{"formula": "4H-silicon carbide", "case": "antisite carbon on the silicon sublattice complexed with hydrogen at an interstitial site", "xc": "DFT (r2SCAN)", "pair binding energy (energy released on pairing) for C_Si⁰ + Hᵢ⁺¹ → (C_Si–Hᵢ)⁺¹ [eV]": 1.60, "pair binding energy (energy released on pairing) for C_Si⁰ + Hᵢ⁰ → (C_Si–Hᵢ)⁰ [eV]": 2.37, "pair binding energy (energy released on pairing) for C_Si⁰ + Hᵢ⁻¹ → (C_Si–Hᵢ)⁻¹ [eV]": 0.95}
{"formula": "MoFe₂P₁₂ (molybdenum iron phosphide)", "sg": "#60", "case": "hydrogen at an interstitial site, in the growth that favours it most", "xc": "r²SCAN with HSE06 band edges", "defect formation energy at the valence band maximum (q = +1) [eV]": 0.98, "defect formation energy at the valence band maximum (q = 0) [eV]": 1.60}
{"formula": "Ba₈Bi₄O₁₇ (barium bismuth oxide)", "sg": "#1", "xc": "DFT (r2SCAN)", "energy above the convex hull [meV per atom]": 12, "atomisation energy per atom [eV/atom]": 4.72, "calculated density [g/cm^3]": 6.91, "E_form (SOC) [eV/atom]": -2.117}
{"formula": "germanium (Ge)", "case": "nitrogen substitutional complexed with a lattice vacancy", "xc": "hybrid DFT (HSE06)", "(-1/0) charge transition level above the VBM [eV]": 0.16, "(-1/0) charge transition level below the CBM [eV]": 0.59, "(-2/-1) charge transition level above the VBM [eV]": 0.42, "(-2/-1) charge transition level below the CBM [eV]": 0.33, "(-3/-2) charge transition level above the VBM [eV]": 0.62, "(-3/-2) charge transition level below the CBM [eV]": 0.13}